First-principles data

formula & symmetry & case & functional & remark & electron affinity (EA) [eV] \\
\hline
tetragonal BaGeAs$_2$ & I$\bar{4}$2d & (110) surface, 7.9 Å film & r2SCAN+D3(BJ)-ATM & - & 2.86 \\
monoclinic Rb$_2$In$_2$As$_2$O & C2/m & (010) surface, 4.3 Å film & r2SCAN & - & 1.72 \\
MgCd4O5 & I4/mmm & (110) surface, 4.6 Å film & HSE06 & - & 3.90 \\
SnPS$_3$ & - & Tl substitutional on Sn in a sheet, 25% Tl & SCAN & doubtful & 5.48 \\
WReS$_4$ & - & freestanding sheet & r2SCAN+SOC & - & 5.69 \\
orthorhombic ordered SnS$_{0.5}$Se$_{1.5}$ & Pmn2$_1$ & freestanding sheet, 2 layers & PBEsol+D3 & doubtful & 5.24 \\
rhombohedral CoRhF$_6$ & R$\bar{3}$ & (11$\bar{2}$0) surface, 5.0 Å film & r2SCAN & - & 7.38 \\
IrPTe & P213 & (001) surface, 12.0 Å film & HISS & - & 4.39 \\
tetragonal Cs$_2$SnCl$_4$Br$_2$ & I4/mmm & (100) surface, 15.0 Å film & HSE06 & - & 4.19 \\
monoclinic ordered Cd$_{0.8}$Hg$_{0.2}$Se$_{0.2}$Te$_{0.8}$ & Cm & (010) surface, 4.5 Å film & HSE06 & - & 3.29 \\
tetragonal BeH$_2$ & I$\bar{4}$2d & (110) surface, 8.3 Å film & PBEsol+D3 & - & 3.93 \\
monoclinic CdSnO$_3$ & P2$_1$/m & (010) surface, 6.5 Å film & r2SCAN & - & 5.02 \\